{"formula": "orthorhombic AsCdP", "sg": "I2_12_12_1", "case": "V_As, at the chemical potential limit most favorable to the defect", "xc": "r²SCAN with HSE06 band edges", "formation energy (charge +1, Fermi level at VBM) [eV]": 0.80, "formation energy (charge 0, Fermi level at VBM) [eV]": 1.94, "formation energy (charge -1, Fermi level at VBM) [eV]": 3.34}
{"formula": "monoclinic As2Ba3O16P4", "sg": "C2/c", "case": "Tm_Ba, on the 4e position, fractional coordinates 0, 0.03, 0.25", "xc": "r²SCAN with HSE06 band edges", "remark": "4f levels left out", "(3-/2-) level relative to the valence band maximum [eV]": 4.10, "(3-/2-) level's depth below the conduction band minimum [eV]": 2.06}
{"formula": "monoclinic B2Ba2MgS6(20-1) surface", "sg": "C2/m", "case": "S termination above B", "xc": "DFT (r2SCAN)", "change in distance of the outermost S atoms from the slab midplane on relaxation [Å]": -0.48}
{"formula": "monoclinic Li3O4Sb", "sg": "P2/c", "case": "Li_Sb", "xc": "r²SCAN with HSE06 band edges", "number of unpaired electrons per defect of charge +1": 1, "number of unpaired electrons per defect of charge 0": 0.00, "number of unpaired electrons per defect of charge -1": 1, "number of unpaired electrons per defect of charge -2": 0.00, "number of unpaired electrons per defect of charge -3": 1, "number of unpaired electrons per defect of charge -4": 0.00}